Crystal & Symmetry & Case & Functional & Calculated VBM–CBM gap [eV] \\
\hline
Al$_2$Ga$_2$NiO$_8$ & #12 & NM calculation & r2SCAN & 1.22 \\
Cs$_{10}$Ge$_4$MoS$_{16}$ & #8 & - & HSE06 & 2.43 \\
Be$_2$MgS$_3$ & #9 & - & r2SCAN & 3.61 \\
Pd2SnBi2 & Cmcm & - & r2SCAN+rVV10 & 0.00 \\
Bi$_4$PoTe$_4$Se & #10 & - & rev-vdW-DF2 & 0.06 \\
ReMo$_3$O$_{12}$ & #1 & - & r2SCAN+U & 0.00 \\
IrAlSr$_2$S$_5$ & #2 & - & r2SCAN & 0.00 \\
V$_3$Li$_2$O$_5$ & #76 & - & r2SCAN+U & 0.46 \\